Simulation summary

| formula | symmetry | system | functional | energy relative to the unstrained cell [meV/atom] | mean in-plane stress, positive in tension [GPa] |
|---|---|---|---|---|---|
| WMoO6 | Amm2 | -1% biaxial strain in the (001) plane | DFT-PBE | 2.382 | -2.635 |
| Cs4HFBr2 | Cmmm | -1.2% biaxial strain in the (010) plane | CHGNet 0.3.0+D3(BJ) (machine-learned potential) | 0.850 | -0.348 |